Formula & Space group & Case & Functional & Remark & Result \\
\hline
MgScGa(10-10) surface & P6$_{3}$/mmc & film 16.4 angstroms in thickness & r2SCAN & - & computed band gap E$_{g}$ 0.00 eV \\
L12 CrPt$_{3}$ & Pm-3m & $\mathrm{Ir_{Cr}}$, on 1 of 8 sublattice sites & PET-OMat-S (machine-learned potential) & - & ΔE$_{sub}$ 1.68 eV \\
V$_{3}$Ru$_{5}$ & Pbam & $\mathrm{Fe_{V}}$ (8-fold site), on 1 of 12 sublattice sites & HSE06 & doubtful: it includes the strain energy of another functional's geometry & ΔE$_{sub}$ 1.34 eV \\
BaZn2AlSn & I4mm & (100) surface, 9.2 Å film & r2SCAN+D3(BJ)+SOC & - & E$_{surf}$ 0.94 J/m² \\
TiVO$_{4}$(100) surface & Pmma & film 3.8 angstroms in thickness & r2SCAN & - & DOS near E$_{F}$ (about ±0.2 eV) 0.248 states/eV per atom; spin polarization near the Fermi level 96.84 % \\
MgCu2I4 & I-42m & - & r2SCAN & - & G$_{VRH}$ 10.56 GPa; E$_{VRH}$ 27.06 GPa; c$_{11}$ 31.35 GPa; c$_{12}$ 18.92 GPa; c$_{13}$ 15.34 GPa; c$_{33}$ 25.53 GPa \\
HfTa$_{3}$Si$_{2}$(110) surface & Fmm2 & film 8.8 angstroms in thickness & TASK & - & computed band gap E$_{g}$ 0.00 eV \\
cubic BaZrO$_{3}$ & - & $\mathrm{Ir_{Zr}}$, on 1 of 8 sublattice sites & PBEsol & - & ΔE$_{sub}$ 8.44 eV \\
InGaSSe & C2/m & As substituting for S, 1 in 6 & r2SCAN+D3(BJ) & - & computed maximum bandgap in the neighbourhood of the Fermi energy 1.116 eV; computed occupied-unoccupied gap 0.000 eV \\
Mg$_{5}$InY$_{8}$Ga$_{2}$ & Cmmm & dopants close together & LDA & - & DOS near E$_{F}$ (about ±0.4 eV) 0.840 states/eV per atom \\
LiH2N & C2/c & sheet, 2 layers & optB88-vdW & - & electron affinity (EA) 1.66 eV \\
Hf$_{2}$CoNiSi$_{2}$ & R3m & $\mathrm{Ni_{Si}}$[0] (next to 3 Co and 1 Ni), 24-atom host supercell & r2SCAN & - & average nearest-neighbor outward relaxation at the defect site -0.056 Å; largest displacement of a host atom 0.107 Å \\
ZrFeCo$_{4}$ & F-43m & $\mathrm{Pt_{Fe}}$, on 1 of 4 sublattice sites & HSE06 & - & DOS near E$_{F}$ (about ±0.4 eV) 0.462 states/eV per atom; spin polarization near the Fermi level -35.29 %; M$_{tot}$ per cell 37.88 Bohr magnetons; maximum site-projected spin moment 3.470 Bohr magnetons \\
ZnAl & P4/mmm & - & rev-vdW-DF2 & doubtful: it includes the strain energy of another functional's geometry & ΔE$_{f}$ 0.04 eV atom⁻¹ \\
ordered Mg$_{0.25}$Cd$_{0.5}$Zn$_{0.25}$Se & Pm & $\mathrm{Zn_{Mg}}$[0], 32-atom supercell, referenced to the pure elements & PET-OMAD-S (machine-learned potential) & - & defect formation energy 1.18 eV \\
PtAgCu2 & I4/mmm & (100) surface, 8.0 Å film & r2SCAN & doubtful & DOS near E$_{F}$ (about ±0.2 eV) 0.356 states/eV per atom \\
L12 VCo$_{3}$(111) surface & - & film 4.0 angstroms in thickness & r2SCAN & doubtful & vacuum work function 4.96 eV \\
Sr$_{2}$AuZn$_{3}$ & Fmmm & $\mathrm{V_{Zn}}$[0] (site 2 of 2), 36-atom host supercell & r2SCAN & - & average nearest-neighbor outward relaxation at the defect site 0.109 Å; largest displacement of a host atom 0.140 Å \\
ordered Rb$_{4}$PtAs$_{1.5}$P$_{0.5}$ & Cm & - & r2SCAN & - & computed band gap E$_{g}$ 0.00 eV \\
Cd$_{2}$SnSeS$_{3}$ & P1 & - & PET-OMAD-S (machine-learned potential) & - & bulk modulus B 29 GPa \\
Ca$_{2}$GaBi$_{4}$ & I4/mmm & - & r2SCAN & - & unit-cell edge length a 6.716 Å; c-axis lattice parameter 9.646 Å \\
Cd$_{3}$Hg$_{3}$SeTe$_{5}$ & P1 & $\mathrm{V_{Hg}}$[0] (next to 4 Te), 24-atom host supercell & HSE06 & - & computed maximum bandgap in the neighbourhood of the Fermi energy 0.513 eV; computed occupied-unoccupied gap 0.000 eV \\
Ga2AlN2As & Pm & neutral N vacancy (site 2 of 4), 24-atom cell, from the pure elements & r2SCAN & - & defect formation energy 2.33 eV \\
V2Ru & P-3m1 & - & r2SCAN+D3(BJ)-ATM+SOC & - & ΔE$_{f}$ -0.36 eV atom⁻¹ \\
Sr2CrNbO6 & Fm-3m & - & PBEsol & not the ground state & mean atomic volume 12.1 Å³/atom \\
NaFeS2O8 & C2/m & neutral Fe-on-S antisite, 36-atom cell & LDA & not the ground state; doubtful & computed maximum bandgap in the neighbourhood of the Fermi energy 0.338 eV \\
4Hb-TaS2 & P63/mmc & Sb substituting for S (site 1 of 2), 1 in 24 & MACE-MPA-0 (machine-learned potential) & doubtful: it includes the strain energy of another functional's geometry & ΔE$_{sub}$ 1.87 eV \\
Ba$_{4}$SnPbBi$_{5}$ & Pm & - & r2SCAN & - & DOS near E$_{F}$ (about ±0.4 eV) 0.451 states/eV per atom; excess enthalpy over a mechanical mixture of P2/m Ba$_{4}$Sn$_{2}$Bi$_{5}$ and P2/m Ba$_{4}$Pb$_{2}$Bi$_{5}$ 0.075 meV atom⁻¹ \\
Ca$_{2}$Ag$_{2}$Zn & C2/m & - & r2SCAN & - & unit-cell edge length a 10.09 Å; lattice parameter b 5.948 Å; c-axis lattice parameter 4.380 Å; crystal density 5.066 g cm⁻³; ⟨d$_{NN}$⟩ 2.861 Å; avg. distance from Ag to its 10 NNs 3.031 Å \\
In$_{2}$AlN$_{2}$As & P3m1 & - & HISS & - & DOS near E$_{F}$ (about ±0.4 eV) 0.050 states/eV per atom \\
Mn$_{6}$Rh$_{5}$Pd & Cmmm & - & HSE06 & - & DOS near E$_{F}$ (about ±0.4 eV) 0.489 states/eV per atom; spin polarization near the Fermi level 28.88 %; maximum site-projected spin moment 4.200 Bohr magnetons \\
LaYIrGa & - & (010) surface slab, thickness ≈ 10 Å, indices referred to the ordered cell, Al substituted for the outermost Ga & PBEsol & - & computed band gap E$_{g}$ 0.00 eV \\